DFT results

crystal & space group & theory & remark & heat of formation [eV atom⁻¹] \\
\hline
Ge$_{3}$Sn & R3m, No. 160 & optB86b-vdW & doubtful: it includes the strain energy of another functional's geometry & 0.0 \\